First-principles data

When AuCsI₂ (space group I4₁/amd) is calculated with DFT-r2SCAN, the magnetic moment is 0.00 μB/atom.

When double perovskite RuNiY₂O₆ is calculated with DFT-r2SCAN, the magnetic moment is 0.00 μB/atom.